Computed values

With a mean-field microkinetic model on optB88-vdW//rev-vdW-DF2 (worse than guessing on published processes), we obtain for thermal ALD of Rh on Rh(111) from Rh(Me-amd)(CO)2, then AlH3(N(CH3)3) (doses: 10 Pa for 2 s then 100 Pa for 10 s, with 5 s purges, Me-amd: N,N'-dimethylacetamidinate) (remark: this model missed its lab check; the model has no sink for the precursor's carbon, so any that stays limits growth; unlimited, CVD-like growth from an endless supply of gas, off the film's composition, with solid AlN favoured; the co-reactant alone keeps depositing its own metal) a net areal density of Rh atoms added per cycle at 300 °C of 0.44 atoms/nm².